InGaZnO4 in a low-density amorphous state at 4.75 g/cm³, O atom (bonded to 2 Ga and 1 Zn; 2.95 Å from the defect) at interstitial H (charge -1; as H on metal; nearest metals In at 1.8 Å, Ga at 3.0 Å, Ga at 3.0 Å, In at 3.0 Å and Zn at 3.1 Å) / LAK on r²SCAN geometries (remark: such values missed their lab check; a learned potential made the glass; usually not the lowest form at this charge) / ¹⁷O QCC (C_Q) 5.66 MHz
Co(CO)3(NO) on α-quartz SiO2(0001) with 9.7 geminal silanols per nm², molecularly adsorbed at 0.70 per nm² / r²SCAN+rVV10 / distortion energy of the surface on adsorption 0.02 eV / adsorbate contribution to the deformation energy 0.01 eV / interaction energy (E_int) of the distorted fragments, adsorbate and surface -0.54 eV / nonlocal dispersion component of E_ads -0.32 eV